DFT results

1. hydroxylated monoclinic ZrO₂ (-111) with a bridging OH coverage of 4.5 per nm², ordered monolayer of the silanetriol C8H20O3Si (O-H* + R-Si(OH)3 → O-Si(OH)2R* + H2O, R = octyl), 4.51 molecules/nm², 2 per cell: r²SCAN+rVV10 on rev-vdW-DF2 geometries (remark: not checked against measurements; the silanes aren't cross-linked; includes a rearrangement of the surface) energy change per molecule on reaction of the gas with the uncoated surface (negative if energy is released) -1.68 eV
2. pristine (110) face of RuO₂, ordered monolayer of C6H6O (R-OH → RO* + H*, R = phenyl, H* on a surface anion), 3.4 molecules/nm², 2 per cell: BEEF-vdW on rev-vdW-DF2 geometries (remark: not checked against measurements; r2SCAN+rVV10's magnetism here may be an artefact; without spin, though the layer may be magnetic) energy change per molecule on reaction of the gas with the uncoated surface (negative if energy is released) -1.49 eV
3. pristine (10-10) face of GaN, ordered monolayer of the carboxylic acid C7H6O2 (R-COOH → RCOO* + H*, R = phenyl, H* on a surface anion), 3.04 molecules/nm², 1 per cell: rev-vdW-DF2 (remark: not checked against measurements) energy change per molecule on reaction of the gas with the uncoated surface (negative if energy is released) -3.70 eV, reaction energy per unit area relative to the uncoated surface and gas-phase molecules (negative = favorable) -11.3 eV/nm²
4. bare WC(0001), ending in W, ordered monolayer of the thiol C10H5F17S (R-SH → RS* + ½ H2, R = 1H,1H,2H,2H-perfluorodecyl), 2.73 molecules/nm², 1 per cell: r²SCAN+rVV10 on rev-vdW-DF2 geometries (remark: not checked against measurements) energy change per molecule on reaction of the gas with the uncoated surface (negative if energy is released) -3.56 eV, bare-substrate work function 5.15 eV
5. bare tetragonal SrTiO3(001), TiO2-ended, ordered monolayer of the carboxylic acid C9H18O2 (R-COOH → RCOO* + H*, R = octyl, H* on a surface anion), 3.3 molecules/nm², 1 per cell: r²SCAN+rVV10 on rev-vdW-DF2 geometries (remark: not checked against measurements) energy change per molecule on reaction of the gas with the uncoated surface (negative if energy is released) -2.99 eV
6. pristine (100) face of TiN, ordered monolayer of the phosphonic acid C7H9O3P (R-PO(OH)2 → RPO3H* + ½ H2, R = benzyl), 3.74 molecules/nm², 1 per cell: r²SCAN+rVV10 on rev-vdW-DF2 geometries (remark: not checked against measurements) energy change per molecule on reaction of the gas with the uncoated surface (negative if energy is released) -3.82 eV, bare-substrate work function 2.79 eV
7. bare rutile SnO2(110), ordered monolayer of the phosphonic acid C10H6F17O3P (R-PO(OH)2 → RPO3H* + H*, R = 1H,1H,2H,2H-perfluorodecyl, H* on a surface anion), 1.86 molecules per nm², 2 per cell: BEEF-vdW on rev-vdW-DF2 geometries (remark: not checked against measurements; sensitive to the slab's thickness; protons moved, so the layer isn't quite the equation's product) energy change per molecule on reaction of the gas with the uncoated surface (negative if energy is released) -3.90 eV
8. (111) face of bare rhodium, ordered monolayer of the phosphonic acid C11H25O3P (R-PO(OH)2 → RPO3H* + ½ H2, R = undecyl), 4.02 molecules/nm², 1 per cell: r²SCAN+rVV10 on rev-vdW-DF2 geometries (remark: not checked against measurements) energy change per molecule on reaction of the gas with the uncoated surface (negative if energy is released) -2.60 eV, bare-substrate work function 5.25 eV
9. pristine (100) face of ZrN, ordered monolayer of the phosphonic acid C8H19O3P (R-PO(OH)2 → RPO3H* + ½ H2, R = octyl), 3.82 molecules/nm², 2 per cell: optB88-vdW on rev-vdW-DF2 geometries (remark: not checked against measurements) energy change per molecule on reaction of the gas with the uncoated surface (negative if energy is released) -4.93 eV
10. hydroxylated monoclinic HfO2(001), with 7.6 bridging OH per nm², ordered monolayer of the silanetriol C10H7F17O3Si (O-H* + R-Si(OH)3 → O-Si(OH)2R* + H2O, R = 1H,1H,2H,2H-perfluorodecyl), 2.53 molecules per nm², 2 per cell: optB88-vdW on rev-vdW-DF2 geometries (remark: not checked against measurements; the silanes aren't cross-linked) energy change per molecule on reaction of the gas with the uncoated surface (negative if energy is released) -2.12 eV
11. clean rutile TiO₂(110), ordered monolayer of the amine C12H27N (R-NH2 → RNH2*, R = dodecyl), 5.23 molecules/nm², 2 per cell: BEEF-vdW on rev-vdW-DF2 geometries (remark: not checked against measurements; sensitive to the slab's thickness; not every molecule is bonded to the surface) energy change per molecule on reaction of the gas with the uncoated surface (negative if energy is released) -1.47 eV
12. (110) face of bare niobium, ordered monolayer of the amine C12H27N (R-NH2 → RNH2*, R = dodecyl), 3.72 molecules/nm², 2 per cell: rev-vdW-DF2 (remark: not checked against measurements) energy change per molecule on reaction of the gas with the uncoated surface (negative if energy is released) -1.90 eV, reaction energy per unit area relative to the uncoated surface and gas-phase molecules (negative = favorable) -7.1 eV/nm², bare-substrate work function 4.68 eV